Calculated properties

compound & space group & case & method & remark & result \\
\hline
In5GaAlSb7 & R3m & - & MS-B86bl & - & near-Fermi-level density of states (DOS, window half-width ≈ 0.4 eV) 0.544 states/eV per atom \\
TiSb4 & Ibam & on the lattice of TiBi4 & r2SCAN+D3(BJ) & - & near-Fermi-level density of states (DOS, window half-width ≈ 0.4 eV) 0.590 states/eV per atom \\
B5AlP5As & P3m1 & - & vdW-DF-cx & - & near-Fermi-level density of states (DOS, window half-width ≈ 0.4 eV) 0.101 states/eV per atom \\
Magnéli phase Ti9O17 & - & +2% biaxial strain in the (010) plane, other dimensions held & r²SCAN & - & near-Fermi-level density of states (DOS, window half-width ≈ 0.4 eV) 0.557 states/eV per atom; mean biaxial stress (tension positive) 8.632 GPa \\
CrSnS2 & R-3m & spins parallel & r²SCAN & - & near-Fermi-level density of states (DOS, window half-width ≈ 0.4 eV) 0.325 states/eV per atom; spin polarization ratio near the Fermi energy 57.26 %; max. atomic spin moment ms 2.712 Bohr magnetons \\
Fe4Ir8In3Ga & Pm-3m & - & r2SCAN-L & - & near-Fermi-level density of states (DOS, window half-width ≈ 0.4 eV) 0.646 states/eV per atom; spin polarization ratio near the Fermi energy -56.64 %; max. atomic spin moment ms 3.229 Bohr magnetons \\
Al2TiN3 & Cmmm & on the lattice of Sc2TiN3 & WC & - & near-Fermi-level density of states (DOS, window half-width ≈ 0.4 eV) 0.272 states/eV per atom \\
AgSnBi & F-43m & - & LDA & doubtful: the k-mesh, or the interpolation on it, may be too coarse & near-Fermi-level density of states (DOS, window half-width ≈ 0.4 eV) 0.487 states/eV per atom \\
TiNiPt2AlGa & Pmm2 & Pmm2 order with 0% unlike pairs & HSE06 & - & near-Fermi-level density of states (DOS, window half-width ≈ 0.4 eV) 0.491 states/eV per atom \\
Y4SiGeTe2 & Imma & Imma order with 62% unlike pairs & r²SCAN & - & near-Fermi-level density of states (DOS, window half-width ≈ 0.4 eV) 0.246 states/eV per atom; relative energy E_rel (reference: P2/m ordering) 55.05 meV per atom \\
Pt6AlIn & P4/mmm & P4/mmm order with 67% unlike pairs & PBEsol & - & near-Fermi-level density of states (DOS, window half-width ≈ 0.4 eV) 0.631 states/eV per atom; relative energy E_rel (reference: Fm-3m ordering) -12.27 meV per atom \\
Co3RuNi4Si4 & P-1 & +2% biaxial strain in the (100) plane & r²SCAN & - & near-Fermi-level density of states (DOS, window half-width ≈ 0.4 eV) 0.792 states/eV per atom; E(ε) − E(0) 9.599 meV per atom; mean biaxial stress (tension positive) 6.969 GPa \\
Sr2Mn3Bi2O2 & I4/mmm & spins alternating (100) planes & r²SCAN & - & near-Fermi-level density of states (DOS, window half-width ≈ 0.4 eV) 0.277 states/eV per atom; max. atomic spin moment ms 4.300 Bohr magnetons \\
Pt7Ni5 & Pmm2 & - & rev-vdW-DF2 & - & near-Fermi-level density of states (DOS, window half-width ≈ 0.4 eV) 1.470 states/eV per atom; spin polarization ratio near the Fermi energy -35.98 %; max. atomic spin moment ms 0.749 Bohr magnetons \\
TaNb2Mo3 & I4/mmm & I4/mmm order with 67% unlike pairs & r²SCAN & - & near-Fermi-level density of states (DOS, window half-width ≈ 0.4 eV) 0.698 states/eV per atom; relative energy E_rel (reference: P4/mmm ordering) 0.640 meV per atom \\
Ni3PdPt4Pb4 & Cm & - & LDA & - & near-Fermi-level density of states (DOS, window half-width ≈ 0.4 eV) 0.809 states/eV per atom \\
Ni2GeS4 & Fd-3m & +1.5% biaxial strain in the (001) plane & PBEsol & - & near-Fermi-level density of states (DOS, window half-width ≈ 0.4 eV) 0.655 states/eV per atom; E(ε) − E(0) 1.703 meV per atom; mean biaxial stress (tension positive) 1.042 GPa \\
Ti2Nb2WRu3 & I4mm & - & optB86b-vdW & - & near-Fermi-level density of states (DOS, window half-width ≈ 0.4 eV) 0.646 states/eV per atom \\
ScPtCo2 & P4/mmm & spins up-up-down-down & TM & - & near-Fermi-level density of states (DOS, window half-width ≈ 0.4 eV) 0.774 states/eV per atom; max. atomic spin moment ms 1.442 Bohr magnetons; total energy relative to the calculation initialised with parallel magnetic moments -6.904 meV per Co atom \\
indium antimonide & Cmcm & +1% biaxial strain in the (010) plane, other dimensions held & HSE06 & - & near-Fermi-level density of states (DOS, window half-width ≈ 0.4 eV) 0.334 states/eV per atom \\
Pt3Al & I4/mcm & - & AM05 & - & near-Fermi-level density of states (DOS, window half-width ≈ 0.4 eV) 0.516 states/eV per atom \\
Pd2AlPb & P2_1/c & - & PBEsol & - & near-Fermi-level density of states (DOS, window half-width ≈ 0.4 eV) 0.334 states/eV per atom; Voigt–Reuss–Hill shear modulus 38.64 GPa; Hill-averaged Young's modulus 104.2 GPa; ν_VRH 0.348; polycrystalline longitudinal sound velocity 4.004 km/s; polycrystalline transverse sound velocity 1.934 km/s \\
Mg4GaPb & R-3m & - & r²SCAN & - & near-Fermi-level density of states (DOS, window half-width ≈ 0.4 eV) 0.344 states/eV per atom; relative energy E_rel (reference: P4/mmm ordering) -1.664 meV per atom \\
La4FeCuCo2Ge8 & Cm & -4.5% biaxial strain in the (001) plane, other dimensions held & LDA & - & near-Fermi-level density of states (DOS, window half-width ≈ 0.4 eV) 0.533 states/eV per atom \\
Ba4Zn6AlTlSn8 & I-42m & - & SOGGA & doubtful & near-Fermi-level density of states (DOS, window half-width ≈ 0.4 eV) 0.275 states/eV per atom \\
Nb2Ta2S7Te & Pm & - & r²SCAN & - & near-Fermi-level density of states (DOS, window half-width ≈ 0.4 eV) 0.598 states/eV per atom \\
Hf3GaC2 & P6_3/mmc & - & TPSS & - & near-Fermi-level density of states (DOS, window half-width ≈ 0.4 eV) 0.241 states/eV per atom \\
Cr3Pd7 & C2/m & spins alternating (010) planes & PBEsol & - & near-Fermi-level density of states (DOS, window half-width ≈ 0.4 eV) 1.119 states/eV per atom; max. atomic spin moment ms 2.838 Bohr magnetons; total energy with respect to the ferromagnetically initialized calculation -123.1 meV per Cr atom \\
In2Al6N5As3 & P3m1 & - & LDA & - & near-Fermi-level density of states (DOS, window half-width ≈ 0.4 eV) 0.156 states/eV per atom \\
Ag4TeSe2 & P1 & +2% uniaxial strain along [100] & PBEsol & - & near-Fermi-level density of states (DOS, window half-width ≈ 0.4 eV) 0.169 states/eV per atom; E(ε) − E(0) 0.418 meV per atom; stress along the uniaxial loading direction (positive for tension) 0.288 GPa \\
TaRu3O8 & C2/m & at 5 GPa & r²SCAN & - & near-Fermi-level density of states (DOS, window half-width ≈ 0.4 eV) 0.634 states/eV per atom \\
HfZr2Pt2NiAl3 & Amm2 & - & r²SCAN & - & near-Fermi-level density of states (DOS, window half-width ≈ 0.4 eV) 0.368 states/eV per atom \\